First-principles data

CuIn₅S₄Se₄ [#111], phosphorus substituting for selenium, 1 out of 8 by GGA-PBEsol → ΔE_sub 1.5 eV
SrAgCuSi2 [I-4m2], Pb substituting for Si, 1 in 10 by GGA-PBEsol → ΔE_sub 0.7 eV
ilmenite-type calcium stannate, phosphorus substituting for tin, 1 out of 8 by r²SCAN → ΔE_sub 2.1 eV
beta-Mn-type Mo₃Al₂C, indium substituting for aluminum, 1 out of 8 by LDA (remark: doubtful: it includes the strain energy of another functional's geometry) → ΔE_sub 1.0 eV